Simulation summary

Calculations on La$_{3}$YC$_{8}$ (space group Immm, orthorhombic) with DFT-r2SCAN yield an average distance from La to its 10 nearest neighbors of 2.796 Å.